Simulation summary

crystal & symmetry & system & theory & result \\
\hline
RbK4CuSb2 & R-3m & (10-10) surface, 8.5 Å film & DFT-r2SCAN & mean nearest-neighbor separation 3.047 Å; slab thickness between the outermost nuclei 9.413 Å; shortest interatomic distance 2.400 Å \\
HgNaPS$_4$ & I$\bar{4}$ & (100)-oriented surface, 15.9 Å slab & DFT-PBEsol & mean nearest-neighbor separation 2.210 Å; slab thickness between the outermost nuclei 14.64 Å; shortest interatomic distance 1.979 Å \\
HfCu$_2$Se$_3$ & C2/m & (110)-oriented surface, 7.5 Å slab & DFT-HSE06 & mean nearest-neighbor separation 2.393 Å; slab thickness between the outermost nuclei 8.160 Å; shortest interatomic distance 2.335 Å \\
AuPd$_5$Mg$_4$ & P4/mmm & (101)-oriented surface, 12.6 Å slab & DFT-r2SCAN & mean nearest-neighbor separation 2.665 Å; slab thickness between the outermost nuclei 11.69 Å; shortest interatomic distance 2.566 Å \\
NiLaSi$_2$ & R$\bar{3}$m & (11$\bar{2}$0)-oriented surface, 7.8 Å slab & DFT-r2SCAN & mean nearest-neighbor separation 2.492 Å; slab thickness between the outermost nuclei 5.998 Å; shortest interatomic distance 2.266 Å \\
Li2PbGeSe4 & I-42m & (100) surface, 3.4 Å film & DFT-HSE06 & mean nearest-neighbor separation 2.490 Å; slab thickness between the outermost nuclei 2.504 Å; shortest interatomic distance 2.384 Å \\
AlCuCoTa & F$\bar{4}$3m & (110)-oriented surface, 4.2 Å slab & DFT-r2SCAN & mean nearest-neighbor separation 2.401 Å; slab thickness between the outermost nuclei 2.212 Å; shortest interatomic distance 2.335 Å \\
Sc$_4$AsSe$_4$ & I4/m & (110)-oriented surface, 18.0 Å slab & DFT-r2SCAN & mean nearest-neighbor separation 2.630 Å; slab thickness between the outermost nuclei 17.80 Å; shortest interatomic distance 2.544 Å \\
GaCuZr$_4$ & P4/mcc & (101)-oriented surface, 4.1 Å slab & DFT-r2SCAN & mean nearest-neighbor separation 2.721 Å; slab thickness between the outermost nuclei 2.616 Å; shortest interatomic distance 2.535 Å \\
ordered Mg$_{0.5}$Cd$_{0.5}$Se & Cm & (010)-oriented surface, 4.3 Å slab & DFT-HSE06 & mean nearest-neighbor separation 2.519 Å; slab thickness between the outermost nuclei 2.623 Å; shortest interatomic distance 2.493 Å \\
AgPdO$_2$ & C2/m & (100)-oriented surface, 5.7 Å slab & DFT-r2SCAN & mean nearest-neighbor separation 2.112 Å; slab thickness between the outermost nuclei 4.302 Å; shortest interatomic distance 2.012 Å \\
SbNbSe$_4$ & C2/m & two-dimensional structure, 1-layer & r2SCAN+D3(BJ) & mean nearest-neighbor separation 2.604 Å; distance between the outermost atomic planes 3.136 Å; a-axis length 7.431 Å; b-axis length 13.54 Å \\